Simulation summary

1. La2ScAlO6 in R-3, #148, (0001) plane strained biaxially by -2%: DFT-PBEsol (remark: doubtful) hole mass (harmonic mean over directions) 1.642 m_e
2. Li5SbO5 in C2/m, #12, +1.5% uniaxial strain parallel to [001]: DFT-PBE (remark: doubtful) hole mass (harmonic mean over directions) 2.748 m_e
3. Cu2ScGaO4 in P312, #149: WC hole mass (harmonic mean over directions) 2.994 m_e
4. InGa5P3As3 in Cm, #8, (001) plane strained biaxially by -0.75%: PBEsol+D3(BJ) hole mass (harmonic mean over directions) 0.160 m_e
5. PbSrHfSnO6 in Pmmm, #47: vdW-DF-cx (remark: doubtful) hole mass (harmonic mean over directions) 1.605 m_e
6. Pb3GeSSe2Te, sheet: DFT-PBE (remark: doubtful) hole mass (harmonic mean over directions) 0.206 m_e
7. GaAl2SbAs2 in I-4m2, #119, 4 GPa: r2SCAN+D3(BJ) hole mass (harmonic mean over directions) 0.216 m_e
8. GeZrO4 in Pc, #7: DFT-PBEsol (remark: doubtful) hole mass (harmonic mean over directions) 3.247 m_e
9. ordered Sn0.5Si0.5C in P3m1, #156: RPBE+D3 hole mass (harmonic mean over directions) 0.497 m_e
10. Bi2FeAlO6 in R-3, #148, +2% biaxial strain in (0001), no Poisson relaxation: LDA+U hole mass (harmonic mean over directions) 1.189 m_e, largest spin moment on one atom 4.208 μB, energy relative to the unstrained cell 11.29 meV/atom, mean in-plane stress, positive in tension 7.617 GPa
11. PbSc2TiO6 in R32, at 6 GPa: DFT-PBE hole mass (harmonic mean over directions) 4.489 m_e
12. α-germanium selenide in Pnma, #62: rev-vdW-DF2 hole mass (harmonic mean over directions) 0.322 m_e
13. YScAlN3 in I4mm, #107: DFT-PBEsol (remark: doubtful: the gap is so narrow that the bands may be inverted) hole mass (harmonic mean over directions) 0.387 m_e
14. lead metaniobate in R3, #146, (0001) plane strained biaxially by +1.5%: DFT-PBEsol (remark: doubtful) hole mass (harmonic mean over directions) 2.255 m_e
15. ReO3-type aluminum fluoride, +2% biaxial strain in (001), no Poisson relaxation: r2SCAN+D3(BJ) (remark: doubtful) hole mass (harmonic mean over directions) 2.385 m_e
16. CdSn3O4, freestanding sheet: DFT-PBEsol hole mass (harmonic mean over directions) 3.804 m_e